Computed values

crystal & space group & case & method & remark & result \\
\hline
Ti5O2 & C2/c & (001) surface, 10.7 Å film & HSE06 & - & workfunction 2.9 eV \\
AgAu$_{2}$ & I4/mmm & - & HSE06 & - & theoretical band gap 0.0 eV \\
GaLi$_{3}$Cs$_{2}$O$_{4}$ & Ibam & Mn atom occupying a Li lattice site (site 2 of 2), 1 out of 12 & PBEsol & doubtful: the moment doesn't fit the electron count, so bands are partly filled on this k-mesh & net magnetic moment of the simulation cell (spin only) 4.111 Bohr magnetons; largest atomic spin magnetic moment 3.549 Bohr magnetons \\
ZrBr2I2 & C2/c & neutral Br interstitial, 30-atom cell & r2SCAN+D3(BJ) & - & net magnetic moment of the simulation cell (spin only) 1 Bohr magnetons; largest atomic spin magnetic moment 0.352 Bohr magnetons \\